GGA-PBEsol run on CaMg6Y (P4/mmm) finished: DOS within ~0.2 eV of EF = 0.784 states/eV per atom
r²SCAN+rVV10 run on Al5 Rh1 (P-62m, #189) finished: DOS within ~0.2 eV of EF = 0.532 states/eV per atom
rVV10 run on Hf2 Se2 Te4 Zr1 (P3m1, #156), -0.8% uniaxial strain parallel to [11-20] finished: DOS within ~0.2 eV of EF = 0.242 states/eV per atom, total energy per atom referenced to zero strain = 0.429 meV/atom, stress along the uniaxial loading direction (positive for tension) = -0.520 GPa
r²SCAN+D3(BJ)-ATM run on Cu3Au-type NbIr3, uniaxial [110] strain of +3%, laterally clamped finished: DOS within ~0.2 eV of EF = 0.363 states/eV per atom, ⟨vF⟩ = 6.353 10⁵ m/s, total energy per atom referenced to zero strain = 25.37 meV/atom, stress along the uniaxial loading direction (positive for tension) = 17.45 GPa
r²SCAN run on Nb1 Se4 Zr1 (I-4m2, #119), -1% uniaxial strain parallel to [001] finished: DOS within ~0.2 eV of EF = 0.468 states/eV per atom, unscreened plasma energy averaged over polarisation directions = 2.592 eV, ħω_p,ab = 2.926 eV, ρ × λ (directional average) = 28.08 10⁻¹⁶ Ω m², basal-plane ρλ = 22.43 10⁻¹⁶ Ω m², out-of-plane (c-axis) ρλ product = 56.60 10⁻¹⁶ Ω m²
rMS-RPBEl run on PtAu5 (Cmmm), -3.6% biaxial strain in the (100) plane, other dimensions held finished: DOS within ~0.2 eV of EF = 0.295 states/eV per atom, total energy per atom referenced to zero strain = 59.93 meV/atom, half-trace of the in-plane stress tensor (compression negative) = -17.91 GPa
rVV10 run on SrAg4Sb2 (R-3m), +3% uniaxial strain along [11-20] finished: DOS within ~0.2 eV of EF = 0.142 states/eV per atom, total energy per atom referenced to zero strain = 1.974 meV/atom, stress along the uniaxial loading direction (positive for tension) = 1.247 GPa
r²SCAN run on Co1 Fe2 Mn2 Pd1 (P2/m, #10) finished: DOS within ~0.2 eV of EF = 0.540 states/eV per atom, near-EF spin polarization = -46.72 %, maximum site-projected spin moment = 3.675 μB
LDA run on V3S5Se (P3m1) finished: DOS within ~0.2 eV of EF = 0.846 states/eV per atom, near-EF spin polarization = -17.53 %, maximum site-projected spin moment = 0.529 μB
BEEF-vdW run on B4 Co2 La1 Ru2 Y1 (C222, #21), +1.5% uniaxial strain parallel to [100] finished: DOS within ~0.2 eV of EF = 0.278 states/eV per atom, total energy per atom referenced to zero strain = 2.586 meV/atom, stress along the uniaxial loading direction (positive for tension) = 4.115 GPa
HSE12 run on Cu1 S3 Sr2 (Immm, #71) finished: DOS within ~0.2 eV of EF = 0.085 states/eV per atom
HSE run on Ge1 Si3 V1 W1 (Cm, #8) finished: DOS within ~0.2 eV of EF = 0.262 states/eV per atom